BiSnSbTe4, freestanding sheet | PW91 | EA: 4.42 eV
W3S4Se2, freestanding sheet | HSE06 (remark: doubtful) | EA: 3.94 eV